First-principles data

Task: estimate the r2SCAN with semicore states result for an In atom (bonded to 6 O at 2.10 to 2.40 Å) in amorphous 4:1:1 indium-gallium-zinc oxide (defect-free, quenched sample 3) (remark: such values missed their lab check, which had only other elements; a learned potential made the glass).
Answer: QCC C_Q for In-115 168 MHz